Simulation summary

a-MoO3 surface (4.1 OH nm⁻²) representing the native oxide of molybdenum, reaction OH* + aniline → NHPh* + H2O, 1.46 nm² cell
functional: r2SCAN+rVV10
remark: one patch of a glass that a learned potential made
lower bound on ν_imag of the transition state: 1168 cm⁻¹

MoO2Cl2* → MoOCl2* + O* on Mo(110) with 6.2 × 10¹⁴ O atoms/cm² present beforehand, 1.12 nm² cell
functional: r2SCAN+rVV10//rev-vdW-DF2
remark: the same calculation in rev-vdW-DF2 missed its lab check on clean surfaces' barriers; the layer rearranges into a higher form than its reference, and a lower one may exist; an adsorbed state may be short-lived; it may split as it lands
intrinsic activation energy of the surface step, from the adsorbed reactant: 0.71 eV

gaseous PtOCl2, name: dichlorooxoplatinum
functional: binary-encounter-Bethe (BEB) theory on Hartree-Fock orbitals with an ωB97M-V threshold
remark: not checked against measurements; its ionization threshold is unsure; Hartree-Fock's electronic state may differ from DFT's; a ground state's spin is unsure
total electron-impact ionization cross section Q_ion(100 eV): 11.4 Å²
total electron-impact ionization cross section Q_ion(200 eV): 9.36 Å²
total electron-impact ionization cross section Q_ion(500 eV): 5.65 Å²
total electron-impact ionization cross section Q_ion(1000 eV): 3.47 Å²

RhI* → Rh* + I* on the Al,Rh-terminated (110) face of RhAl
functional: optB88-vdW//rev-vdW-DF2
remark: the same calculation in rev-vdW-DF2 missed its lab check
intrinsic activation energy of the surface step, from the adsorbed reactant: 0.33 eV

InGaZnO4 (amorphous, quench rate = 270 K/ps), O atom (neighbours Ga at 1.83 Å (which has 5 O), Zn at 1.90 Å (4 O), Zn at 1.94 Å (4 O); 3.6 Å from the defect) at an O vacancy holding one H (charge +1; as H on metal; the missing O was bonded to 2 In and 2 Ga; nearest metals Ga at 1.9 Å, In at 2.2 Å, Ga at 2.6 Å, In at 2.8 Å and In at 3.5 Å)
functional: LAK on r2SCAN geometries
remark: such values missed their lab check; a learned potential made the glass
¹⁷O C_Q: 4.23 MHz
electric field gradient asymmetry parameter: 0.65

unsupported 10-cation-layer HfO2 (112) slab cleaved from the tetragonal P42/nmc phase, indexed on a 3.6 × 3.6 × 5.2 Å cell, bare
functional: r2SCAN+rVV10
remark: not checked against measurements; the film left that phase as it relaxed, and what it became depends on the search
avg. bond length of surface O (CN = 2): 2.00 angstrom
average Bader charge of surface O_2c: -1.26 e
avg. bond length of surface O (CN = 3): 2.10 angstrom
average Bader charge of surface O_3c: -1.31 e

gaseous Nb(NEt2)2, name: bis(diethylamido)niobium
functional: ωB97M-V without VV10//ωB97X-D3(BJ)
dipole moment: 0.26 D

single Ir adatom on clean TiN(100)
functional: r2SCAN+rVV10
remark: this method missed its lab check on metal adatoms; the program warned about an electronic state
adatom adsorption energy E_ads (gas-phase atom as zero, negative if bound): -4.665 eV

non-crystalline In–Ga–Zn oxide with [In]:[Ga]:[Zn] = 1:3:2, 13 O atoms (those within 4 Å of the defect) at an O vacancy holding one H (charge +1; as H on metal; the missing O was bonded to 3 Ga; nearest metals Ga at 1.7 Å, Ga at 1.9 Å, Ga at 2.0 Å, Zn at 3.5 Å and Zn at 3.5 Å)
functional: r2SCAN meta-GGA
remark: not checked against measurements; a learned potential made the glass; without the cell's charged background, about 0.2 eV higher per unit of positive charge
average defect-induced change in the initial-state O 1s binding energy of the same atoms: 0.13 eV

a-TiO2 with a surface OH coverage of 4.1 per nm², reaction [C4H9S]* + Ru(tmm)(CO)3 → [C4H9S]Ru(tmm)(CO)2* + CO (Ru(tmm)(CO)3 = tricarbonyl(trimethylenemethane)ruthenium) at a full inhibitor layer of butanethiol (bound by BuSH + OH* → C4H9S* + H2O; 2.7 per nm²), less one molecule per cell,, 1.46 nm² cell, gas at 10 Pa
functional: transition-state theory on rev-vdW-DF2//r2SCAN+rVV10
remark: not checked against measurements; from a constrained structure, not a true saddle; one patch of a glass that a learned potential made; with estimated vibrations
common logarithm of the net per-site reaction rate in s⁻¹ at 150 °C, competition from other reactions ignored: -5.8
common logarithm of the net per-site reaction rate in s⁻¹ at 250 °C, competition from other reactions ignored: -4.8
common logarithm of the net per-site reaction rate in s⁻¹ at 350 °C, competition from other reactions ignored: -4.1

Si, W_Si center, in its lowest form at each charge
functional: HSE06 hybrid DFT
ε(0/-1) − E_VBM at ΔV/V = -1.5% (hydrostatic): 1.066 eV
ε(0/-1) − E_VBM at ΔV/V = +1.5% (hydrostatic): 1.096 eV
Fermi level above EV at which the stable charge state changes between 0 and -1, for the lowest-energy defect orientation at -1% strain under uniaxial stress along [110]: 0.989 eV
Fermi level above EV at which the stable charge state changes between 0 and -1, for the lowest-energy defect orientation at +1% strain under uniaxial stress along [110]: 1.038 eV

atomic H adsorbed on GaAs(100)-(2×2), ending in As dimers with one H each, coverage 0.78 per nm², reacted: H2 (with H from the surface, unbound)
functional: r2SCAN+rVV10
remark: not checked against measurements; other products may be lower
reactive adsorption energy from the gas (negative if exothermic): -1.62 eV

(010) surface of fluorinated β-Ga2O3, 11.6 F atoms/nm², reaction Ga* + 3 F* + TMEDA(g) → Ga vacancy + GaF3(TMEDA)(g) (TMEDA = tetramethylethylenediamine) at a top Ga atom (originally bonded to 3 F and 2 O), 1.37 nm² cell
functional: rev-vdW-DF2//r2SCAN+rVV10
remark: not checked against measurements; the surface is metastable, as it has a lower form
overall reaction energy per atom removed: 1.96 eV

non-crystalline In–Ga–Zn oxide with [In]:[Ga]:[Zn] = 3:1:2, O atom (bonded to 1 In and 2 Ga; 3.09 Å from the defect) at interstitial H (charge -1; as H on metal; nearest metals In at 1.7 Å, In at 3.1 Å, In at 3.3 Å, Ga at 3.6 Å and Zn at 3.7 Å)
functional: r2SCAN meta-GGA
remark: not checked against measurements; a learned potential made the glass; usually not the lowest form at this charge; without the cell's charged background, about 0.2 eV higher per unit of positive charge; with the core hole its sign may differ
initial-state oxygen 1s core-electron binding energy minus its mean value in the film without defects: 0.34 eV
initial-state O 1s core-level binding energy shift relative to the same atom in the defect-free structure: -0.11 eV

an O vacancy in amorphous In-Zn oxide (In:Zn = 2:1), 168-atom sample no. 7
functional: HSE06 (relaxed in HSE06) + transition-state theory with r2SCAN prefactors
remark: a learned potential made the glass; not checked against measurements; corrected for the glass's own relaxation
log10 of the defect diffusion coefficient in cm²/s for charge state +2 at 100 °C: -18.2
log10 of the defect diffusion coefficient in cm²/s for charge state +2 at 200 °C: -14.7
log10 of the defect diffusion coefficient in cm²/s for charge state +2 at 300 °C: -12.4
log10 of the defect diffusion coefficient in cm²/s for charge state +2 at 400 °C: -10.8

I atom transfer from adsorbed SiH2I to the Si-terminated TaSi2(10-12) surface, leaving SiH2*
functional: rev-vdW-DF2
remark: this method missed its lab check
intrinsic activation energy of the surface step, from the adsorbed reactant: 0.20 eV